Computed values

GeTeSe (space group P21/m); r2SCAN+rVV10; phonon mean free path at which the normalized cumulative κL reaches 0.5 (BTE with r2SCAN, T = 300 K) 13.9 nm; τ_4ph⁻¹/τ_tot⁻¹ for heat-carrying modes (r2SCAN-BTE, T = 300 K) 10.0 %
ordered Hf₀.₈₇₅Ti₀.₁₂₅O₂ (space group P1̄, No. 2); r²SCAN; phonon mean free path at which the normalized cumulative κL reaches 0.5 (BTE with r2SCAN, T = 300 K) 43.3 nm; τ_4ph⁻¹/τ_tot⁻¹ for heat-carrying modes (r2SCAN-BTE, T = 300 K) 5.2 %
ordered Hg₀.₇₅Zn₀.₂₅Te (space group I4̄2m, No. 121); r2SCAN+rVV10; phonon mean free path at which the normalized cumulative κL reaches 0.5 (BTE with r2SCAN, T = 300 K) 24.0 nm; τ_4ph⁻¹/τ_tot⁻¹ for heat-carrying modes (r2SCAN-BTE, T = 300 K) 39.3 %
ZrSe₅ (zirconium selenide) (space group Cmcm, No. 63); r2SCAN+rVV10; phonon mean free path at which the normalized cumulative κL reaches 0.5 (BTE with r2SCAN, T = 300 K) 11.5 nm; τ_4ph⁻¹/τ_tot⁻¹ for heat-carrying modes (r2SCAN-BTE, T = 300 K) 12.0 %
ilmenite-type MgMnO₃; r²SCAN; phonon mean free path at which the normalized cumulative κL reaches 0.5 (BTE with r2SCAN, T = 300 K) 56.1 nm; τ_4ph⁻¹/τ_tot⁻¹ for heat-carrying modes (r2SCAN-BTE, T = 300 K) 4.2 %
Y4In2O (space group P21/m); r²SCAN; phonon mean free path at which the normalized cumulative κL reaches 0.5 (BTE with r2SCAN, T = 300 K) 23.3 nm; τ_4ph⁻¹/τ_tot⁻¹ for heat-carrying modes (r2SCAN-BTE, T = 300 K) 6.9 %
ScInTe2 (space group R-3m); r2SCAN+rVV10; phonon mean free path at which the normalized cumulative κL reaches 0.5 (BTE with r2SCAN, T = 300 K) 9.7 nm; τ_4ph⁻¹/τ_tot⁻¹ for heat-carrying modes (r2SCAN-BTE, T = 300 K) 20.2 %
Ba3Ta4O12 (space group Im-3m); r²SCAN; phonon mean free path at which the normalized cumulative κL reaches 0.5 (BTE with r2SCAN, T = 300 K) 34.6 nm; τ_4ph⁻¹/τ_tot⁻¹ for heat-carrying modes (r2SCAN-BTE, T = 300 K) 3.8 %
Mn₄H₇ (manganese hydride) (space group P4̄3m, No. 215); r2SCAN+rVV10; phonon mean free path at which the normalized cumulative κL reaches 0.5 (BTE with r2SCAN, T = 300 K) 60.8 nm; τ_4ph⁻¹/τ_tot⁻¹ for heat-carrying modes (r2SCAN-BTE, T = 300 K) 11.0 %
Bi₃Se₂Te (space group P3̄m1, No. 164); r2SCAN+rVV10; phonon mean free path at which the normalized cumulative κL reaches 0.5 (BTE with r2SCAN, T = 300 K) 18.9 nm; τ_4ph⁻¹/τ_tot⁻¹ for heat-carrying modes (r2SCAN-BTE, T = 300 K) 9.2 %
Bi₂Se₃ (bismuth selenide) (space group Pnma, No. 62); r2SCAN+rVV10; phonon mean free path at which the normalized cumulative κL reaches 0.5 (BTE with r2SCAN, T = 300 K) 14.6 nm; r2SCAN-BTE orientationally averaged lattice thermal conductivity at 300 K in the isotopically pure limit 0.92 W m-1 K-1; τ_4ph⁻¹/τ_tot⁻¹ for heat-carrying modes (r2SCAN-BTE, T = 300 K) 7.8 %; maximum directional lattice thermal conductivity at 300 K from the Boltzmann transport equation with r2SCAN 1.45 W m-1 K-1
Ba₃Cd₂P₄ (barium cadmium phosphide) (space group C2/m, No. 12); r2SCAN+rVV10; phonon mean free path at which the normalized cumulative κL reaches 0.5 (BTE with r2SCAN, T = 300 K) 26.5 nm; τ_4ph⁻¹/τ_tot⁻¹ for heat-carrying modes (r2SCAN-BTE, T = 300 K) 8.6 %
Zr8O2N3 (space group C2/m); r²SCAN; phonon mean free path at which the normalized cumulative κL reaches 0.5 (BTE with r2SCAN, T = 300 K) 55.6 nm; τ_4ph⁻¹/τ_tot⁻¹ for heat-carrying modes (r2SCAN-BTE, T = 300 K) 3.0 %
CaAs2P (space group P-1); r²SCAN; phonon mean free path at which the normalized cumulative κL reaches 0.5 (BTE with r2SCAN, T = 300 K) 19.1 nm; τ_4ph⁻¹/τ_tot⁻¹ for heat-carrying modes (r2SCAN-BTE, T = 300 K) 7.5 %
ScInTe₃ (scandium indium telluride) (space group Cmc2₁, No. 36); r2SCAN+rVV10; phonon mean free path at which the normalized cumulative κL reaches 0.5 (BTE with r2SCAN, T = 300 K) 51.9 nm; τ_4ph⁻¹/τ_tot⁻¹ for heat-carrying modes (r2SCAN-BTE, T = 300 K) 11.0 %
Hf₃PdC (hafnium palladium carbide) (space group Cmcm, No. 63); r²SCAN; phonon mean free path at which the normalized cumulative κL reaches 0.5 (BTE with r2SCAN, T = 300 K) 28.3 nm; τ_4ph⁻¹/τ_tot⁻¹ for heat-carrying modes (r2SCAN-BTE, T = 300 K) 5.6 %
Ge₂Te₃ (space group P3̄1m, No. 162); r2SCAN+rVV10; phonon mean free path at which the normalized cumulative κL reaches 0.5 (BTE with r2SCAN, T = 300 K) 30.1 nm; τ_4ph⁻¹/τ_tot⁻¹ for heat-carrying modes (r2SCAN-BTE, T = 300 K) 5.8 %
NNb₃Si (space group Cmcm, No. 63); r²SCAN; phonon mean free path at which the normalized cumulative κL reaches 0.5 (BTE with r2SCAN, T = 300 K) 60.3 nm; τ_4ph⁻¹/τ_tot⁻¹ for heat-carrying modes (r2SCAN-BTE, T = 300 K) 4.7 %
GeAsTe3 (space group P21/m); r2SCAN+rVV10; phonon mean free path at which the normalized cumulative κL reaches 0.5 (BTE with r2SCAN, T = 300 K) 7.2 nm; τ_4ph⁻¹/τ_tot⁻¹ for heat-carrying modes (r2SCAN-BTE, T = 300 K) 11.3 %
CSeY₂ (space group R3̄m, No. 166); r²SCAN; phonon mean free path at which the normalized cumulative κL reaches 0.5 (BTE with r2SCAN, T = 300 K) 23.7 nm; τ_4ph⁻¹/τ_tot⁻¹ for heat-carrying modes (r2SCAN-BTE, T = 300 K) 7.4 %
ZrSnO₃ (zirconium tin oxide) (space group R3̄, No. 148); r2SCAN+rVV10; phonon mean free path at which the normalized cumulative κL reaches 0.5 (BTE with r2SCAN, T = 300 K) 117.5 nm; r2SCAN-BTE orientationally averaged lattice thermal conductivity at 300 K in the isotopically pure limit 11.15 W m-1 K-1; τ_4ph⁻¹/τ_tot⁻¹ for heat-carrying modes (r2SCAN-BTE, T = 300 K) 5.3 %; gain in phonon thermal conductivity at 300 K on removing isotope scattering (r2SCAN with a dispersion correction) 1.6 %
NdGaSb₂ (neodymium gallium antimonide) (space group I4̄2d, No. 122); r2SCAN+rVV10; phonon mean free path at which the normalized cumulative κL reaches 0.5 (BTE with r2SCAN, T = 300 K) 21.9 nm; τ_4ph⁻¹/τ_tot⁻¹ for heat-carrying modes (r2SCAN-BTE, T = 300 K) 9.0 %
fluorite-type F₂Yb; r²SCAN; phonon mean free path at which the normalized cumulative κL reaches 0.5 (BTE with r2SCAN, T = 300 K) 11.8 nm; τ_4ph⁻¹/τ_tot⁻¹ for heat-carrying modes (r2SCAN-BTE, T = 300 K) 8.1 %
In₂TiO₅ (indium titanium oxide) (space group Pnma, No. 62); r²SCAN; phonon mean free path at which the normalized cumulative κL reaches 0.5 (BTE with r2SCAN, T = 300 K) 50.4 nm; r2SCAN-BTE orientationally averaged lattice thermal conductivity at 300 K in the isotopically pure limit 5.26 W m-1 K-1; τ_4ph⁻¹/τ_tot⁻¹ for heat-carrying modes (r2SCAN-BTE, T = 300 K) 5.4 %
CaGeN (space group P4/nmm, No. 129); r²SCAN; phonon mean free path at which the normalized cumulative κL reaches 0.5 (BTE with r2SCAN, T = 300 K) 12.1 nm; τ_4ph⁻¹/τ_tot⁻¹ for heat-carrying modes (r2SCAN-BTE, T = 300 K) 14.0 %
AsSc₃Te₃ (space group P2₁/m, No. 11); r²SCAN; phonon mean free path at which the normalized cumulative κL reaches 0.5 (BTE with r2SCAN, T = 300 K) 40.7 nm; τ_4ph⁻¹/τ_tot⁻¹ for heat-carrying modes (r2SCAN-BTE, T = 300 K) 5.1 %
BaSrCoN₂ (barium strontium cobalt nitride) (space group C2/m, No. 12); r²SCAN; phonon mean free path at which the normalized cumulative κL reaches 0.5 (BTE with r2SCAN, T = 300 K) 26.9 nm; τ_4ph⁻¹/τ_tot⁻¹ for heat-carrying modes (r2SCAN-BTE, T = 300 K) 5.6 %
GdRhTe (gadolinium rhodium telluride) (space group F4̄3m, No. 216); r²SCAN; phonon mean free path at which the normalized cumulative κL reaches 0.5 (BTE with r2SCAN, T = 300 K) 18.9 nm; τ_4ph⁻¹/τ_tot⁻¹ for heat-carrying modes (r2SCAN-BTE, T = 300 K) 14.8 %
AsHgInSe (space group R3m, No. 160); r2SCAN+rVV10; phonon mean free path at which the normalized cumulative κL reaches 0.5 (BTE with r2SCAN, T = 300 K) 10.6 nm; τ_4ph⁻¹/τ_tot⁻¹ for heat-carrying modes (r2SCAN-BTE, T = 300 K) 39.3 %
ordered HgSn₀.₅Si₀.₅As₂ (space group I4̄, No. 82); r²SCAN; phonon mean free path at which the normalized cumulative κL reaches 0.5 (BTE with r2SCAN, T = 300 K) 18.0 nm; τ_4ph⁻¹/τ_tot⁻¹ for heat-carrying modes (r2SCAN-BTE, T = 300 K) 31.2 %
Ag2ZnSnTe3Se (space group Cm); r2SCAN+rVV10; phonon mean free path at which the normalized cumulative κL reaches 0.5 (BTE with r2SCAN, T = 300 K) 16.9 nm; 4-phonon to total scattering rate ratio τ_4ph⁻¹/τ_tot⁻¹ for heat-carrying modes at 300 K (r2SCAN with dispersion correction) 28.5 %
Sb₈Te₉ (space group R3̄m, No. 166); r2SCAN+rVV10; phonon mean free path at which the normalized cumulative κL reaches 0.5 (BTE with r2SCAN, T = 300 K) 9.5 nm; τ_4ph⁻¹/τ_tot⁻¹ for heat-carrying modes (r2SCAN-BTE, T = 300 K) 11.2 %